Calculations on the (11-20) surface of InMnVF6 (P312) (8.2 Å film) with PBEsol yield a surface energy per unit area of 0.40 J m⁻². With MACE-MPA-0 (machine-learned potential), we obtain for Br3 Rb2 Tl1 (No. 71) a lowest ω_opt(Γ) (< 0 if imaginary) of 16.99 cm-1. With HSE06, we obtain for O substituting for N (site 2 of 4) in Hf3Zr5N8 (P-1) (1 in 16) a D(E) averaged from about 0.4 eV below to about 0.4 eV above EF of 0.264 states/eV per atom. Calculations on In4Al2P3As3 (Cm) with HSE12s+SOC yield a calculated E_gap of 1.27 eV. With r2SCAN, we obtain for the (110) face of Cr1 Ni4 (No. 87) (7.8 Å thick film) a calculated E_gap of 0.00 eV. Calculations on RuPtZnAl (F-43m) with PBEsol yield a lowest ω_opt(Γ) (< 0 if imaginary) of 170.7 cm-1. Calculations on a 2D slab of vanadium oxydibromide (No. 71) (1-layer) with r2SCAN+D3(BJ) yield a mean NN distance of 2.168 Å, a distance between the outermost atomic planes of 3.559 Å, a unit cell dimension a of 3.585 Å and a lattice parameter b of 3.637 Å. Calculations on a 2D slab of Ge1 In1 S3 with LDA yield a conduction band minimum below the vacuum level of 4.79 eV. Calculations on the (001) face of F6 Ti1 Y1 (No. 225) (4.1 Å thick film) with r2SCAN yield a net magnetic moment μ of 0.12 μB/atom. With r2SCAN+D3(BJ), we obtain for Br1 Cl3 H8 La4 (No. 6) an electron band mass of 2.50 mₑ. Calculations on Fe3B2 (P4/mbm) with PET-OMat-S (machine-learned potential) yield a lowest ω_opt(Γ) (< 0 if imaginary) of 164.0 cm-1. With LDA+U, we obtain for the (010) surface of NaCoNi2O6 (C2/m) (12.5 Å film) a net magnetic moment μ of 0.13 μB/atom. With HSE06, we obtain for the (100) face of Co4 Ge6 Hf1 (No. 121) (9.2 Å thick film) a work function φ of 4.46 eV. With r2SCAN, we obtain for a neutral Ba vacancy in BaSrRhGe (R3m) (28-atom cell, from the pure elements) a defect formation enthalpy ΔHf of 2.02 eV. Calculations on Sn_Al in cubic titanium trialuminide (1 out of 24) with LDA yield a D(E) averaged from about 0.4 eV below to about 0.4 eV above EF of 0.575 states/eV per atom. With EV93, we obtain for neutral V_Zn in Rh1 Y1 Zn4 (No. 216) (24-atom supercell) a calculated max. energy gap near EF of 0.327 eV and a calculated ε(lowest unoccupied) − ε(highest occupied) of 0.000 eV. Calculations on Ga2 In1 N6 Sc3 (No. 38) with PET-OMat-S (machine-learned potential) yield an E_form of -0.94 eV/atom. With HSE12s+SOC, we obtain for the (110) surface of Sr2Ta2O7 (C2/m) (16.7 Å film) a conduction band minimum below the vacuum level of 1.64 eV. Calculations on Pt3Pd3Zn (P63/m) with r2SCAN yield a D(E) averaged from about 0.4 eV below to about 0.4 eV above EF of 1.226 states/eV per atom. With r2SCAN, we obtain for As5 Cu4 U2 (No. 139) a D(E) averaged from about 0.4 eV below to about 0.4 eV above EF of 0.602 states/eV per atom, a DOS spin polarization near EF of 56.32 % and a maximum site-projected spin moment of 2.081 Bohr magnetons. With HSE06, we obtain for Ca1 O1 Pb1 Po1 (No. 129) an enthalpy of mixing ΔH_mix from the P4/nmm end members Pb2OPo and Ca2OPo of 139.0 meV atom⁻¹. Calculations on S1 Se3 Sn2 (No. 31) with r2SCAN+rVV10 yield a direction-averaged hole mass mh (harmonic mean) of 0.490 mₑ. With PET-OMat-S (machine-learned potential), we obtain for Y3CBi (P4/mbm) an E_form of -0.60 eV/atom. With PBEsol, we obtain for a neutral Ti-on-Au antisite in Ti3AuAl2 (P4/mmm) (24-atom cell, from the pure elements) a defect formation enthalpy ΔHf of 1.16 eV. Calculations on Cd substituting for Al (site 4 of 5) in GaAl5P3Sb3 (Pm) (1 in 20) with r2SCAN yield a unit cell dimension a of 5.840 Å, a lattice parameter b of 4.091 Å, a c-axis lattice parameter of 12.39 Å, a mean dopant–neighbour distance over the 4 closest atoms of 2.657 Å and a relative change in volume per atom of 0.597 %. Calculations on the (0001) face of Au3 Mg1 Pd3 (No. 176) (9.3 Å thick film) with vdW-DF3-opt2 yield a D(E) averaged from about 0.2 eV below to about 0.2 eV above EF of 0.276 states/eV per atom. With r2SCAN, we obtain for Co1 Ge1 Sn1 (No. 216) a unit cell dimension a of 5.891 Å, a ρ_calc of 8.132 g/cm^3, a mean NN distance of 2.551 Å and a shortest interatomic distance of 2.551 Å. With r2SCAN, we obtain for a 2D slab of Pt3 S2 Se3 Te1 an E_form of -0.42 eV/atom. With PBEsol, we obtain for Al1 B3 Ga2 N6 (No. 157) a static relative permittivity of 10.4. With PBEsol, we obtain for the (110) surface of Mg5Ni (P4/mmm) (8.8 Å film) a work function φ of 3.74 eV. With r2SCAN-L, we obtain for Nb_Sc in Co3 Hf2 Sc2 (No. 166) (1 out of 8) (remark: doubtful: it includes the strain energy of another functional's geometry) a substitutional energy of 0.81 eV. Calculations on 4H-zinc sulfide (No. 186) with DD-r2SCANH+SOC yield a calculated max. energy gap near EF of 3.985 eV and a calculated ε(lowest unoccupied) − ε(highest occupied) of 3.985 eV. In the lab, it shows a band gap of 3.85 eV (4H).